1. FeCo2B (Pnma), (110) surface: RPBE (remark: on (110), S next to Co, H to Co and Fe) RPBE energy of H<sub>2</sub>S fragments coadsorbed on neighboring sites -1.46 eV